Computed values

YGaV2O8 (space group I-4), in the YScV2O8 lattice | r2SCAN+D3(BJ)-ATM | lowest optical phonon at the zone centre (negative if imaginary) -109.0 cm⁻¹ | mean electronic relative permittivity 5.419 | long-wavelength refractive index (mean over directions) 2.328 | birefringence (extraordinary less ordinary index) -0.186
Ag2ZnGeSe2Te2 (space group C2) | SevenNet-0 (machine-learned potential) (remark: without LO-TO splitting) | top optical phonon 217 cm-1
Mg2Ru2P (space group P4/mbm) | r2SCAN | density of states within about 0.2 eV of the Fermi level 0.299 states/eV per atom
Li3Ga (space group Fm-3m) | r2SCAN (remark: without LO-TO splitting) | top optical phonon 387 cm-1
PbSn2ZnS4 (space group Cm) | LDA | computed band gap 0.51 eV
Ga2Te3 (space group Cc) | r2SCAN | highest zone-centre vibration of the computed cell 232.6 cm⁻¹
ScNbGe (space group P4/nmm) | HSE06 | volume 18.9 Å³/atom
ZnCrF6 (space group R-3) | PBEsol+U | net moment 0.25 μB/atom
foordite (tin niobate), (001) in-plane biaxial strain of -4.5% | PBEsol (remark: without LO-TO splitting) | top optical phonon 903 cm-1
Mg2Zn4S3Se3 (space group P2/m), in the Mg2Cd4S3Se3 lattice | HSE06 | computed smallest direct gap 1.129 eV
half-Heusler YPdSb (space group F-43m), -3.6% biaxial strain in the (001) plane, other dimensions held | MS1 | energy relative to the unstrained cell 47.44 meV/atom | mean in-plane stress, positive in tension -9.806 GPa
ZnIn2SiP4 (space group I-42m) | r2SCAN+SOC | energy of formation -0.36 eV/atom
Li2AgInCl6 (space group R3) | r2SCAN | hole mass (harmonic mean over directions) 2.456 m_e
ZrFeRhGa (space group F-43m), (001) in-plane biaxial strain of +1.5% | PBEsol (remark: without LO-TO splitting) | top optical phonon 225 cm-1
AlBN2 (space group P3m1), at p = 4 GPa | PBEsol+D3 | volume 8.1 Å³/atom
LiZrBi (space group P4/nmm) | r2SCAN | density of states within about 0.2 eV of the Fermi level 0.743 states/eV per atom | shear modulus (Hill average) 12.04 GPa | Young's modulus (Hill average) 32.47 GPa | elastic constant C11 67.00 GPa | elastic constant C12 16.90 GPa | elastic constant C13 21.06 GPa
Li2MnSnSe4 (space group I-4) | TASK | largest spin moment on one atom 4.527 μB
In2Al2N3Sb (space group Cm) | PBEsol | density of states within about 0.2 eV of the Fermi level 0.193 states/eV per atom
FePtNi2 (space group F222) | r2SCAN | density of states within about 0.4 eV of the Fermi level 0.745 states/eV per atom | spin polarisation near the Fermi level -61.59 % | largest spin moment on one atom 3.278 μB
ZrSnS2Te2 (space group P3m1) | HSE06+D3(BJ) | density of states within about 0.2 eV of the Fermi level 0.092 states/eV per atom
γ-indium monoselenide, sheared by +4.5% between the [1-100] and [0001] axes | r2SCAN+D3(BJ) | lowest optical phonon at the zone centre (negative if imaginary) 38.85 cm⁻¹
discandium carbide (space group P6_3mc) | LDA (VWN) | density of states within about 0.2 eV of the Fermi level 0.904 states/eV per atom
CuAgCdGeS3Se (space group P1) | r2SCAN | volume 22.1 Å³/atom
MgCdInBi (space group Pmmm), -0.8% strain applied along the [001] axis | r2SCAN | lowest optical phonon at the zone centre (negative if imaginary) -40.91 cm⁻¹